Calculated properties

compound, space group, case, theory, calculated band-gap energy [eV]
La3FeBi, R3m, -1% biaxial strain in the (0001) plane, HSE06, 0.00